Calculated properties

Q: What does PBEsol give for GeSi5C5Sn (P3m1)?
A: The formation energy is 0.20 eV atom⁻¹.

Q: What does r2SCAN+D4 give for AgCu₃O₂ (R3̄m) (remark: doubtful: it includes the strain energy of another functional's geometry)?
A: The formation energy is -0.44 eV atom⁻¹.

Q: What does SevenNet-l3i5 (machine-learned potential) give for Heusler Ni2VSn (Fm-3m)?
A: The formation energy is -0.14 eV atom⁻¹.

Q: What does PBEsol give for WHf₃O₈ (Cmmm) (remark: doubtful)?
A: The formation energy is -3.08 eV atom⁻¹.

Task: estimate the PET-MAD-S 1.6 (machine-learned potential) result for AlGaP2 (P3m1).
Answer: formation energy -0.62 eV atom⁻¹

Task: estimate the r2SCAN result for In₅AlP₆ (Cm).
Answer: formation energy -0.43 eV atom⁻¹

Task: estimate the PBE+D3(BJ) result for ordered SnSe₁.₂₅S₀.₇₅ (P3m1).
Answer: formation energy -0.43 eV atom⁻¹

Q: What does PBE give for Sn₅C₃ (P4̄3m) (remark: doubtful: it includes the strain energy of another functional's geometry)?
A: The formation energy is 0.97 eV atom⁻¹.